InSeBr (P3m1)
functional: TASK
electron effective mass: 0.68 electron masses

Ba2PbSn2O7 (I4/mmm), at 10 GPa
functional: DFT (r2SCAN)
electron effective mass: 0.58 electron masses

CdIn2GeP4 (I-42m)
functional: DFT-PBEsol
electron effective mass: 0.06 electron masses

NaAlSe2 (I-42d), +1.6% strain along the [110] axis, no transverse cell relaxation
functional: SCAN+rVV10
electron effective mass: 0.24 electron masses

C14H14Cl2N2O4Pt (C2/c), at 6 GPa
functional: r2SCAN+D3(BJ)
electron effective mass: 3.28 electron masses

Al7PAs6 (R3m)
functional: DFT-PBEsol
electron effective mass: 0.32 electron masses

Ruddlesden-Popper Sr2TiO4 (I4/mmm), under +4.5% shear between [110] and [001]
functional: DFT-PBEsol
remark: doubtful
electron effective mass: 0.59 electron masses

RbSbTe2 (R3m)
functional: hybrid DFT (HSE06)
electron effective mass: 0.16 electron masses

WO3 (Pm-3m), at 5 GPa
functional: MS-B86bl
remark: doubtful
electron effective mass: 0.24 electron masses
experimental value: WO3 (P21/c) at ambient pressure: electron mass = 0.9 m_e (298 K, approximate value)

Pb3O4 (Pbam), at 3 GPa
functional: DFT (LDA)
electron effective mass: 0.46 electron masses

Mg6SnO8 (Fm-3m), under biaxial strain of +0.75% in the (001) plane
functional: hybrid DFT (HSE06)
electron effective mass: 0.35 electron masses

ScBi3Se4Te2 (Cm)
functional: rev-vdW-DF2
electron effective mass: 0.26 electron masses

C16H4Cl4N4 (P-1), at a pressure of 2 GPa
functional: DFT (LDA)
electron effective mass: 2.11 electron masses

C2N2O3 (Pnma)
functional: rVV10
electron effective mass: 1.84 electron masses

ordered In0.2Al0.8As0.8Sb0.2 (I-4m2), under biaxial strain of +2.4% in the (001) plane
functional: LAK
electron effective mass: 0.18 electron masses

ordered Cs0.5Rb0.5CaAs (P4mm)
functional: vdW-DF3-opt1
electron effective mass: 0.21 electron masses